First-principles data

Task: estimate the DFT-LDA result for intermetallic Ni$_{3}$Al$_{4}$ (space group C2/m) (remark: doubtful: it includes the strain energy of another functional's geometry).
Answer: ΔH$_{f}$ -0.4 eV atom⁻¹

Q: What does SevenNet-0 (machine-learned potential) give for ordered Ta$_{0.25}$Nb$_{0.75}$N (space group C2)?
A: The ΔH$_{f}$ is -1.0 eV atom⁻¹.

Q: What does DFT (PBEsol) give for CoMoGe2 (space group P21)?
A: The ΔH$_{f}$ is -0.2 eV atom⁻¹.

Task: estimate the DFT (PBEsol) result for NaAgSc2Se4 (space group P4/mmm).
Answer: ΔH$_{f}$ -1.2 eV atom⁻¹

Task: estimate the PET-OMat-S (machine-learned potential) result for intermetallic NiFe (space group C2/m).
Answer: ΔH$_{f}$ 0.0 eV atom⁻¹

Q: What does PBE+D3(BJ) give for Mo3SnTe8 (space group Pm)?
A: The ΔH$_{f}$ is -0.1 eV atom⁻¹.

Task: estimate the r2SCAN meta-GGA result for copper indium aluminum oxide (Cu$_{2}$InAlO$_{4}$) (space group Pnnm) (remark: doubtful: it includes the strain energy of another functional's geometry).
Answer: ΔH$_{f}$ -1.8 eV atom⁻¹

Task: estimate the PET-MAD-S 1.6 (machine-learned potential) result for ordered MgAl$_{0.75}$In$_{0.25}$ (space group R$\bar{3}$m).
Answer: ΔH$_{f}$ 0.0 eV atom⁻¹

Q: What does DFT (PBEsol) give for Bi2O2Te (space group I4/mmm)?
A: The ΔH$_{f}$ is -0.9 eV atom⁻¹.

Task: estimate the DFT (PBE) result for ordered Sb$_{2}$Se$_{1.5}$Te$_{1.5}$ (space group C2/m).
Answer: ΔH$_{f}$ -0.2 eV atom⁻¹

Task: estimate the LAK result for mercury phosphide (HgP$_{4}$) (space group P2$_{1}$/c) (remark: doubtful: it includes the strain energy of another functional's geometry).
Answer: ΔH$_{f}$ 0.1 eV atom⁻¹

Q: What does SevenNet-0 (machine-learned potential) give for MgZn3Si4O12 (space group C2)?
A: The ΔH$_{f}$ is -2.4 eV atom⁻¹.

Q: What does DFT-LDA give for palladium bromide (PdBr$_{2}$) (space group R$\bar{3}$m) (remark: doubtful: it includes the strain energy of another functional's geometry)?
A: The ΔH$_{f}$ is -0.4 eV atom⁻¹.
Experimentally, PdBr2 (P21/c) has a formation enthalpy of -104.2 kJ/mol (298 K).

Q: What does PET-OMat-S (machine-learned potential) give for Cd4S3Te (space group Amm2)?
A: The ΔH$_{f}$ is -0.6 eV atom⁻¹.

Q: What does revPBE+D3(BJ) give for silver selenide (AgSe$_{3}$) (space group Im$\bar{3}$m)?
A: The ΔH$_{f}$ is 0.0 eV atom⁻¹.

Task: estimate the DFT (PBEsol) result for galena (PbS) (space group Fm$\bar{3}$m).
Answer: ΔH$_{f}$ -0.6 eV atom⁻¹
As measured, it has a formation enthalpy of -100.4 kJ/mol (298 K).

Q: What does DFT (PBE) give for Cs$_{4}$NF (space group C2/m)?
A: The ΔH$_{f}$ is -0.6 eV atom⁻¹.

Q: What does DFT (PBE) give for SnGe4Si (space group Imm2) (remark: doubtful: it includes the strain energy of another functional's geometry)?
A: The ΔH$_{f}$ is 0.1 eV atom⁻¹.

Task: estimate the DFT (PBEsol) result for titanium molybdenum aluminum carbide (TiMoAlC) (space group P$\bar{3}$m1).
Answer: ΔH$_{f}$ -0.5 eV atom⁻¹

Q: What does DFT (PBEsol) give for TiMnZnPb (space group Pmm2)?
A: The ΔH$_{f}$ is 0.2 eV atom⁻¹.

Q: What does PBE+rVV10L give for Ta$_{4}$C$_{3}$P (space group Pm$\bar{3}$m) (remark: doubtful: it includes the strain energy of another functional's geometry)?
A: The ΔH$_{f}$ is -0.3 eV atom⁻¹.

Q: What does PBE+D3(BJ) give for a two-dimensional crystal of SnGeSb$_{4}$Te$_{8}$ (space group Cm) (number of layers: 1)?
A: The ΔH$_{f}$ is -0.1 eV atom⁻¹.

Task: estimate the DFT (PBEsol) result for AlScIn$_{4}$As$_{2}$N$_{4}$ (space group P3m1).
Answer: ΔH$_{f}$ -0.2 eV atom⁻¹

Task: estimate the PET-OMat-S (machine-learned potential) result for intermetallic IrCo$_{2}$Al (space group Immm).
Answer: ΔH$_{f}$ -0.3 eV atom⁻¹